First-principles data

crystal, symmetry, case, method, result
Pt16Sn15S17, No. 146, temperature: 300, Boltzmann equation in r2SCAN, "directionally averaged lattice contribution to the thermal conductivity at 300 K (DFT, r2SCAN) 7.3 W/m-K; lattice thermal conductivity along the least conductive direction at 300 K (BTE, r2SCAN) 7.09 W/m-K; ratio of maximum to minimum directional lattice thermal conductivity at 300 K from the Boltzmann transport equation with the r2SCAN functional 1.09; r2SCAN average phonon linewidth-to-frequency ratio at 300 K 0.4 %; Wigner coherence term as a fraction of the total lattice thermal conductivity at 300 K (r2SCAN, Boltzmann transport) 3.04 %"
YNb3O6, No. 182, temperature: 300, Boltzmann equation in r2SCAN, "directionally averaged lattice contribution to the thermal conductivity at 300 K (DFT, r2SCAN) 27.0 W/m-K; lattice thermal conductivity along the least conductive direction at 300 K (BTE, r2SCAN) 11.73 W/m-K; ratio of maximum to minimum directional lattice thermal conductivity at 300 K from the Boltzmann transport equation with the r2SCAN functional 2.95; mean phonon Γ/ω at 300 K (r2SCAN BTE) 0.45 %; Wigner coherence term as a fraction of the total lattice thermal conductivity at 300 K (r2SCAN, Boltzmann transport) 1.35 %"
SmLuO2(O2), Cm, temperature: 300, Boltzmann equation in r2SCAN, "directionally averaged lattice contribution to the thermal conductivity at 300 K (DFT, r2SCAN) 13.4 W/m-K; lattice thermal conductivity along the least conductive direction at 300 K (BTE, r2SCAN) 11.76 W/m-K; ratio of maximum to minimum directional lattice thermal conductivity at 300 K from the Boltzmann transport equation with the r2SCAN functional 1.26; mean phonon Γ/ω at 300 K (r2SCAN BTE) 1.52 %; Wigner coherence term as a fraction of the total lattice thermal conductivity at 300 K (r2SCAN, Boltzmann transport) 1.10 %"
lead metatantalate (PbTa2O6), No. 62, temperature: 300, Boltzmann equation in r2SCAN, "directionally averaged lattice contribution to the thermal conductivity at 300 K (DFT, r2SCAN) 2.75 W/m-K; lattice thermal conductivity along the least conductive direction at 300 K (BTE, r2SCAN) 1.69 W/m-K; ratio of maximum to minimum directional lattice thermal conductivity at 300 K from the Boltzmann transport equation with the r2SCAN functional 2.71; r2SCAN average phonon linewidth-to-frequency ratio at 300 K 3.2 %; Wigner coherence term as a fraction of the total lattice thermal conductivity at 300 K (r2SCAN, Boltzmann transport) 24.10 %"